First-principles data

formula & space group & system & method & average nearest-neighbor distance ⟨d$_{NN}$⟩ [Å] & height difference between the highest and lowest nuclei in the film [Å] & shortest interatomic distance [Å] \\
\hline
Mn2ZnAl & P4/mmm & (110) surface, 3.9 Å film & DFT-PBE & 2.609 & 2.112 & 2.597 \\